Calculated properties

Formula	Space group	Case	Functional	Remark	Ionization energy [eV]
Ag2HgSiSeTe3	Cm	(010) surface, 4.4 Å film	r2SCAN	-	5.3
tetragonal VGeO$_{4}$	#109	(110)-oriented surface, 6.6 Å film	r2SCAN	-	6.2
monoclinic Ga$_{2}$Ti$_{2}$O$_{7}$	#14	(010)-oriented surface, 9.8 Å film	r2SCAN	-	7.5
boron monoselenide	-	point defect $\mathrm{C_{B}}$ in a sheet, 1 in 32	r2SCAN	doubtful	3.5
Ga5P3As2	C2	(100) surface, 13.1 Å film	PBEsol	-	4.9
monoclinic Hg$_{3}$S$_{2}$Se	#9	(010)-oriented surface, 12.7 Å film	r2SCAN+D3(BJ)-ATM	-	5.6
monoclinic ordered GaP$_{0.5}$As$_{0.5}$	#11	(010)-oriented surface, 13.7 Å film	r2SCAN+SOC	-	5.1
Sr4SbBr5	C2/m	(010) surface, 4.6 Å film	r2SCAN	-	4.3
Ga3Al2PSb4	R3m	(11-20) surface, 4.2 Å film	PBEsol	-	5.1
tetragonal LiSrBi	#129	(100)-oriented surface, 12.0 Å film	PBEsol	-	3.5
monoclinic aluminium niobate	#15	(010)-oriented surface, 15.1 Å film	r2SCAN+rVV10	-	7.3
InBr2	Pnna	(001) surface, 5.2 Å film	MS1	-	6.7
NaMnSi$_{2}$O$_{6}$ pyroxene	-	(110)-oriented surface, 12.6 Å film	PBEsol	-	5.2
monoclinic HgGeSe	#11	(100)-oriented surface, 3.9 Å film	SCAN+rVV10	-	5.2
monoclinic CsAsH$_{2}$	#8	(010)-oriented surface, 11.9 Å film	SCAN+rVV10	-	3.6
rhombohedral YBiO$_{3}$	#148	(0001)-oriented surface, 14.8 Å film	r2SCAN	-	6.4
MgSnAt$_{4}$	-	point defect $\mathrm{Vac_{At}}$[0] (next to 1 Mg and 2 Sn) in a sheet, 36-atom cell	HSE06	-	4.9
Sn2Se3	R-3c	(10-11) surface, 5.8 Å film	N12-SX	doubtful: this k-mesh is coarse for a metal	5.3
orthorhombic Ca$_{4}$AgCuN$_{2}$	#38	(010)-oriented surface, 3.5 Å film	HISS	-	2.6
orthorhombic BaH$_{2}$TeO$_{2}$F$_{4}$	#31	(100)-oriented surface, 12.3 Å film	PBEsol+D3(BJ)	-	6.9
monoclinic ordered Mg$_{0.5}$Zn$_{0.5}$S$_{0.75}$Te$_{0.25}$	#8	(010)-oriented surface, 4.0 Å film	rev-vdW-DF2	-	6.4
Ca3InN3	Cmcm	(001) surface, 12.5 Å film	HSE06	-	4.0
rhombohedral NaLi$_{4}$NBr$_{2}$	#166	(11$\bar{2}$0)-oriented surface, 9.5 Å film	LDA	-	3.7
monoclinic LiCaGaN$_{2}$	#14	(010)-oriented surface, 6.9 Å film	r2SCAN	-	4.0